Calculated properties

SevenNet-0 (machine-learned potential) run on AgPtMo2 (Pmm2) finished: K_0 = 229 GPa
MACE-MPA-0 (machine-learned potential) run on SnHgCu2Te3Se (Cm) finished: K_0 = 42 GPa